Q: What does DFT (r2SCAN) give for Ga4PdPtSr2 [Amm2, #38]?
A: The gallium 4p occupation number per atom is 2.3 and the occupied Ga 4p band center relative to the Fermi level is -2.77 eV.

Task: estimate the DFT (r2SCAN) result for Ga2La3Ru [Pnma, #62].
Answer: lanthanum 5d occupation number per atom 2.1, occupied La 5d band center relative to the Fermi level -1.71 eV, lanthanum 4f occupation number per atom 0.2, occupied La 4f band center relative to the Fermi level -1.29 eV, ruthenium 4d occupation number per atom 7.3 and occupied Ru 4d band center relative to the Fermi level -2.04 eV

Q: What does DFT (r2SCAN) give for CuMgPt2 [Cmmm, #65]?
A: The platinum 5d occupation number per atom is 9.3, the occupied Pt 5d band center relative to the Fermi level is -3.10 eV, the copper 3d occupation number per atom is 9.7 and the occupied Cu 3d band center relative to the Fermi level is -2.39 eV.

Q: What does r²SCAN+rVV10 give for LiSe6Ti3 [P-3m1, #164]?
A: The titanium 3d occupation number per atom is 2.7, the occupied Ti 3d band center relative to the Fermi level is -3.09 eV, the selenium 4p occupation number per atom is 4.6 and the occupied Se 4p band center relative to the Fermi level is -3.40 eV.

Q: What does DFT (r2SCAN) give for UAuSn [P63/mmc]?
A: The tin 5s occupation number per atom is 1.3, the occupied Sn 5s band center relative to the Fermi level is -7.85 eV, the tin 5p occupation number per atom is 2.9 and the occupied Sn 5p band center relative to the Fermi level is -2.71 eV.

Task: estimate the r²SCAN+U result for Np4O12Sr [C2/m, #12].
Answer: neptunium 6d occupation number per atom 1.5, occupied Np 6d band centre relative to the VBM -3.85 eV, neptunium 5f occupation number per atom 3.6, occupied Np 5f band centre relative to the VBM -1.94 eV, oxygen 2p occupation number per atom 4.5 and occupied O 2p band centre relative to the VBM -2.92 eV

Task: estimate the DFT (r2SCAN) result for Lu3NiRh2 [P4/mmm, #123].
Answer: lutetium 5d occupation number per atom 2.1, occupied Lu 5d band center relative to the Fermi level -2.68 eV, lutetium 4f occupation number per atom 14, occupied Lu 4f band center relative to the Fermi level -4.62 eV, nickel 3d occupation number per atom 8.9 and occupied Ni 3d band center relative to the Fermi level -1.93 eV

Q: What does r²SCAN+rVV10 give for Rh(NH3)3Cl3 [P21/m]?
A: The rhodium 4d occupation number per atom is 7.6, the occupied Rh 4d band centre relative to the VBM is -1.73 eV, the nitrogen 2p occupation number per atom is 4.2, the occupied N 2p band centre relative to the VBM is -6.43 eV, the hydrogen 1s occupation number per atom is 0.4 and the occupied H 1s band centre relative to the VBM is -7.30 eV.